First-principles data

Formula	Space group	Method	Result
ScTaC2	R-3m	DFT (PBEsol)	room-temperature resistivity 15.8 uOhm cm
Nb3C2S2	R-3m	r2SCAN meta-GGA	total magnetic moment per atom 0.00 Bohr magnetons per atom
monoclinic Pb2LuSbO6	P21/c	r2SCAN meta-GGA	total magnetic moment per atom 0.00 Bohr magnetons per atom
monoclinic Hg2Nb2O6Se	C2	HSE06 hybrid DFT	calculated lowest direct bandgap 3.20 eV; bandgap calculated with spin–orbit coupling (SOC) 3.03 eV
hexagonal YPdP	P63/mmc	DFT (PBEsol)	fully quasi-harmonic average linear thermal expansivity at 300 K using the PBEsol functional 10.0 10⁻⁶/K; proportion of the positive thermal expansion contribution cancelled by negative-Grüneisen phonons at 300 K in PBEsol 2 %
β-MoB2	-	isotropic Eliashberg theory in r2SCAN	isotropic Eliashberg T_c 0.6 K
orthorhombic Cd2WS4Cl2	C222	r2SCAN+rVV10	enthalpy of formation -0.76 eV per atom
orthorhombic AgCdTaS4	I222	r2SCAN, static, by perturbation theory	static powder d_eff 10.19 pm/V; maximum static SHG coefficient for parallel polarizations 13.92 pm/V